First-principles data

Ca2Pd3AgAl4 in P-4m2
functional: DFT (r2SCAN)
spectral reflectance R(λ) at 450 nm: 66 %
spectral reflectance R(λ) at 550 nm: 71 %
spectral reflectance R(λ) at 633 nm: 75 %
spectral reflectance R(λ) at 650 nm: 77 %